Computed values

Compound, System, Functional, Remark, ¹⁷O quadrupole coupling constant (C_Q) [MHz], Asymmetry parameter of the nuclear quadrupole interaction
reduced-density amorphous InGaZnO4 (ρ = 5.24 g cm⁻³), "O atom (neighbours Zn at 1.90 Å (which has 3 O), Zn at 1.90 Å (3 O), Zn at 1.95 Å (4 O); 2.81 Å from the defect) at an O vacancy holding one H (charge +1; as H on metal; the missing O was bonded to 1 In and 2 Zn; nearest metals In at 1.9 Å, Zn at 2.2 Å, Zn at 2.3 Å, Zn at 3.3 Å and In at 4.1 Å)", LAK on r²SCAN geometries, such values missed their lab check; a learned potential made the glass; includes a lasting rearrangement of the glass, 5.00, 0.52